* VRh5, (010) film, about 11 Å thick, with Pd for the outermost Rh: optB88-vdW work function Φ 4.78 eV
* Ag7Cu (P4/mmm), (110) surface, 4.0 Å film: HSE06 work function Φ 4.36 eV
* PtCu<sub>2</sub>Al (C2/m), (010) face, 5.5 Å film: HSE06 work function Φ 4.48 eV
* GeTe (R-3m), two-dimensional crystal, 4 layers: r2SCAN+rVV10 work function Φ 4.09 eV [expt.: GeTe (R3m): work function 4.8 eV (2e+20 carriers per cm³, p-type, from Al-Al2O3-GeTe junction, tunnelling)]
* BaAl<sub>2</sub>Sn<sub>2</sub> (P4/nmm), (100) face, 10.1 Å film: r2SCAN+SOC work function Φ 3.68 eV
* Mg<sub>5</sub>Sb (Cmmm), (100) face, 6.6 Å film: BEEF-vdW work function Φ 3.98 eV
* Pd<sub>2</sub>TeSe<sub>2</sub>S (P2<sub>1</sub>), (100) face, 18.3 Å film: HSE06 (remark: doubtful: this k-mesh is coarse for a metal) work function Φ 4.32 eV
* MgZrAl (P-62m), (10-10) face, 6.8 Å film: r²SCAN work function Φ 3.87 eV
* Ti<sub>2</sub>RuNiGe<sub>2</sub> (Pmn2<sub>1</sub>), (100) face, 7.6 Å film: HSE06 work function Φ 4.50 eV
* BaYPt<sub>2</sub> (P4/mmm), (110) face, 7.5 Å film: MS-PBEl work function Φ 2.47 eV
* TiVC2, (11-20) film, about 7 Å thick (on the ordered crystal's own axes), with Ta for the outermost V: PBEsol work function Φ 3.85 eV
* HfMoAs (P-62m), (10-10) surface, 12.2 Å film: PBEsol work function Φ 4.06 eV